- SbGaO3 [Pm-3m, cubic]: MACE-MPA-0 (machine-learned potential) bulk modulus B 182 GPa
- Sr2ScIn3O8 [R-3m]: DFT (PBEsol) bulk modulus B 127 GPa
- InPS [C2/m, monoclinic]: r2SCAN+D3(BJ) bulk modulus B 22 GPa
- V5Se2 [I4/mmm, tetragonal]: rVV10 bulk modulus B 81 GPa
- LuSiO [R-3m]: DFT (PBEsol) bulk modulus B 118 GPa
- TiCuSi [P6_3/mmc, hexagonal]: SevenNet-0 (machine-learned potential) bulk modulus B 163 GPa
- Ti5Rh3 [Im-3m, cubic]: HSE12s bulk modulus B 193 GPa
- FePO [P21/c]: r2SCAN meta-GGA (remark: doubtful: the cell is unstable against strain in DFT) bulk modulus B 170 GPa
- PdAgCu3 [C2/c, monoclinic]: MACE-MPA-0 (machine-learned potential) bulk modulus B 125 GPa
- Mg2CdHgTe4 [I-4]: PET-OMat-S (machine-learned potential) bulk modulus B 36 GPa
- Hf3V4N7 [C2/m], on the lattice of Hf3Nb4N7: DFT (PBEsol) bulk modulus B 149 GPa
- ScMn2Ga4 [I4/mmm, tetragonal]: MACE-MPA-0 (machine-learned potential) bulk modulus B 80 GPa
- Ni3Au3Ga2 [Pmmm]: MACE-MPA-0 (machine-learned potential) bulk modulus B 143 GPa
- Pb5SnSe3S3 [P4/mmm]: DFT (PBEsol) bulk modulus B 57 GPa
- Ag2IrI6 [R-3, rhombohedral]: DFT-LDA bulk modulus B 31 GPa
- MnCoZn2 [I4/mmm], at 3 GPa: SevenNet-l3i5 (machine-learned potential) (remark: doubtful: it relaxed to a cell whose proportions differ from the given one's by over 8%) bulk modulus B 161 GPa